Simulation summary

Task: estimate the HSE result for RbCrSe2 [R-3m].
Answer: net magnetic moment μ 0.8 μB per atom

Q: What does HSEsol give for the (100) surface of IrPt3 [P4/nmm] (4.1 Å film)?
A: The work function is 5.2 eV.

Q: What does HSE give for neutral antisite lanthanum on the zinc sublattice ($\mathrm{La_{Zn}}$) (14-fold site) in La-Pt-Zn compound La$_4$PtZn$_3$ [#123] (relative to the pure elements, supercell of 32 atoms) (remark: doubtful: it includes the strain energy of another functional's geometry)?
A: The defect formation enthalpy ΔH$_f$ is 1.5 eV.

Q: What does r²SCAN give for a neutral Sr vacancy in Li2SrSe2 [P-3m1] (30-atom cell, from the pure elements)?
A: The defect formation enthalpy ΔH$_f$ is 7.4 eV.

Task: estimate the PET-OMat-S+D3(BJ) (machine-learned potential) result for substitutional selenium on the chlorine site ($\mathrm{Se_{Cl}}$) in a sheet of Li$_2$HfCl$_6$ (lithium hafnium chloride) (substitution level 1/24).
Answer: ΔE$_{sub}$ 3.1 eV

Task: estimate the optB88-vdW result for the (11$\bar{2}$0) face of BaSc$_2$S$_3$ (barium scandium sulfide) [#164] (t$_{film}$ = 7.6 Å).
Answer: work function 2.5 eV

Task: estimate the HSE result for Ge substituting for Si in LaZnSi [P63/mmc] (1 in 12).
Answer: electronic DOS in a window of about ±0.4 eV centered on the Fermi energy 0.477 states/eV per atom

Task: estimate the SevenNet-l3i5 (machine-learned potential) result for the Fe-Pt-Au compound FePt$_3$Au$_2$ [#12].
Answer: formation enthalpy 0.0 eV per atom

Q: What does HSE12s give for the Pd-Au compound Pd$_5$Au [#12]?
A: The electronic DOS in a window of about ±0.2 eV centered on the Fermi energy is 1.229 states/eV per atom.

Task: estimate the BEEF-vdW result for a sheet of Zr3NbTe8 [R-3m] (2 layers) (remark: doubtful).
Answer: work function 5.0 eV

Task: estimate the HSE result for substitutional ruthenium on the bismuth site ($\mathrm{Ru_{Bi}}$) in Bi$_2$O$_2$Se [#139] (with 3.85% ruthenium).
Answer: theoretical widest band gap in the vicinity of the Fermi level 1.327 eV, theoretical gap between the highest occupied and lowest unoccupied levels 1.327 eV, M$_{tot}$ per cell 5 μ_B and largest atomic spin magnetic moment 3.625 μ_B

Task: estimate the HSE12 result for the (010) face of Mn-Fe-Co compound Mn$_3$Fe$_2$Co [#35] (t$_{film}$ = 3.9 Å).
Answer: electronic DOS in a window of about ±0.2 eV centered on the Fermi energy 0.255 states/eV per atom, spin polarisation near the Fermi level -10.13 % and largest atomic spin magnetic moment 3.976 μ_B